Computed values

Within r²SCAN, the (110) ordered Mg0.5Zn0.5Te surface (space group I-42d, #122) (20.0-Å-thick slab) is found to have an EA of 3.2 eV.